First-principles data

Formula, Symmetry, Case, Method, Remark, Result
MnRhCl6, C2, -, MS-PBEl, doubtful, me* 2.90 m0
TaMnPt2, I4/mmm, -, PET-OMat-S (machine-learned potential), -, C44 130.8 GPa; νH 0.271; longitudinal wave speed cL in a polycrystal 4.488 km/s; shear sound speed (polycrystalline) 2.515 km/s; elastic-constant Debye temperature TD 336.0 K
strontium pyrophosphate (Sr2P2O7), C2/m, "(1 1 0) surface, film 11.4 angstroms in thickness", PBEsol, -, theoretical bandgap energy 4.4 eV
Zr3GeO8, I-42m, "Pb substituting for Ge, 1 in 4", HSE06, -, theoretical maximum gap around the Fermi energy 4.578 eV; theoretical highest occupied to lowest unoccupied eigenvalue gap 4.578 eV
Mn4ZnN3, P63/mmc, -, r2SCAN, doubtful: it includes the strain energy of another functional's geometry, formation energy -0.3 eV per atom
HfTaVC2(11-20) slab, R3m, film 4.7 angstroms in thickness, r2SCAN, -, electron work function 3.3 eV
AgCu8Sn3, C2, "neutral V_Cu center (site 3 of 5), 48-atom simulation cell", r2SCAN, -, electronic DOS in a window of about ±0.4 eV centered on the Fermi energy 0.255 states/eV per atom
Ta2PdSe6, C2/m, "Hf_Ta center, substitution level 1/6", BEEF-vdW, -, electronic DOS in a window of about ±0.4 eV centered on the Fermi energy 0.250 states/eV per atom
InSn2(0 0 1) slab, I4/mmm, film 14.7 angstroms in thickness, TM, doubtful: the cell isn't fully relaxed, surface energy per unit area 0.6 J/m^2
Cu5AgAl9, C2, -, PBEsol, -, V/N 14 Å^3/atom
La6Pt4CuAuIn6, P-62m, -, HSE06, -, electronic DOS in a window of about ±0.4 eV centered on the Fermi energy 0.501 states/eV per atom; mixing enthalpy with respect to P-62m La3Pt2CuIn3 and P-62m La3Pt2AuIn3 1.656 meV per atom
Y3RhGe3, P-1, "As_Ge center (next to 1 Ge, 3 Rh and 5 Y), substitution level 1/12", PBEsol, -, electronic DOS in a window of about ±0.4 eV centered on the Fermi energy 0.550 states/eV per atom